First-principles data

We ran r2SCAN+rVV10 on the etch step *SnF2 + HCl(g) → *SnF2-Cl + H (on 1 O) (HCl splitting its H-Cl bond) on fluorinated rutile SnO2(110), with 4.7 terminal F and 4.7 bridging F per nm² (at a site with one Sn that starts bonded to O at 2.02, O at 2.02, O at 2.03, O at 2.03, F at 2.08 and F at 2.08 Å, 1.29 nm² cell) (remark: sensitive to the slab's thickness) and found that its change in the cell's outward dipole (with the products adsorbed, from the surface before the step) is -0.03 e Å.
We ran r2SCAN+rVV10 on the reaction O-Al(NMe2)2* + H2O → O-Al(NMe2)(OH)* + HNMe2 (co-reactant's ligand exchange; following O-H* + Al(NMe2)3 → O-Al(NMe2)2* + HNMe2; the grafted Al is bonded to one O and one OH of the surface) on hydroxylated α-Al2O3(0001), with 15.3 bridging OH per nm² (slab area 1.37 nm² per cell) and found that its change in the cell's outward dipole (after the step, with any gaseous product gone, from the surface before the step) is -0.09 e Å.
When the etch step F2(g) → F (on a further Ge) + F (on the site's neighbour Ge and the site's own Ge), with the surface's Ge-Ge (the named bond) parted (the first reaction of F2 near the Ge-Ge back bond of (*Ge)2GeF2; once the site has reacted with 1 HF) on H-Ge(111) surface with each top Ge atom singly terminated (supercell cross-section 1.25 nm²) is calculated with r2SCAN+rVV10, the change in the cell's outward dipole (with the products adsorbed, from the surface before the step) is -0.17 e Å.
We ran r2SCAN+rVV10 on the etch step (*C)2Si(OH)2 + H2O(g) → (*C)Si(OH)3 + *CH (H2O breaking the Si-C back bond; once the site has reacted with 1 H2O) on H/4H-SiC(0001) at a coverage of one H on every surface Si site (supercell cross-section 0.98 nm²) (remark: on the hexagonally stacked one of this polytype's two terraces) and found that its change in the cell's outward dipole (with the products adsorbed, from the surface before the step) is 0.13 e Å.
We ran r2SCAN+rVV10 on the etch step (*N)2(*NH)SiF + HCl(g) → (*N)(*NH)SiClF + *NH (HCl breaking the Si-N back bond (to *N)) on amorphous Si3N4 with 4.3 NH2 and 4.3 NH per nm² (at the Si that starts bonded to F at 1.61, N at 1.70, N at 1.78 and N at 1.82 Å, whose 1.78 Å bond breaks, 1.16 nm² cell) (remark: its edge-sharing tetrahedra may be unusually reactive; one patch of a glass that a learned potential made; one site of one small amorphous model; the surface is metastable, as it has a lower form) and found that its change in the cell's outward dipole (with the products adsorbed, from the surface before the step) is -0.15 e Å.
We ran r2SCAN+rVV10 on the etch step (*O)3SiF + HF(g) + H2O(g) → (*O)2SiF2 + *OH + H2O(g) (HF breaking the Si-O back bond, with H2O as the proton's relay) on amorphous SiO2 with 4.1 F per nm² (at the Si that starts bonded to F at 1.56, O at 1.61, O at 1.62 and O at 1.64 Å, whose 1.64 Å bond breaks, 1.45 nm² cell) (remark: one patch of a glass that a learned potential made; one site of one small amorphous model; the surface is metastable, as it has a lower form) and found that its change in the cell's outward dipole (at the transition state, from the surface before the step) is -0.23 e Å and its change in the cell's outward dipole (after the step, with any gaseous product gone, from the surface before the step) is 0.00 e Å.
When the etch step (*Si)(*SiH)Si(OH)2 + H2O(g) + H2O(g) → (*SiH)Si(OH)3 + *SiH + H2O(g) (H2O breaking the Si-Si back bond, with a second H2O as the proton's relay; once the site has reacted with 1 H2O) on Si(110), with one H on each top Si atom (1.25 nm² cell) is calculated with r2SCAN+rVV10, the change in the cell's outward dipole (after the step, with any gaseous product gone, from the surface before the step) is 0.05 e Å.
When the etch step *GaCl + HCl(g) → *GaCl-Cl + H (on 1 As), where Cl is shared with In (HCl splitting its H-Cl bond; once the site has reacted with 1 HCl) on bare In0.5Ga0.5As(110) (1.46 nm² cell) is calculated with r2SCAN+rVV10 (remark: the alloy is an ordered stand-in), the change in the cell's outward dipole (with the products adsorbed, from the surface before the step) is -0.06 e Å.